Simulation summary

formula, symmetry, functional, volume [Å³/atom]
Ca2ThI6, #156, r2SCAN+rVV10, 38.8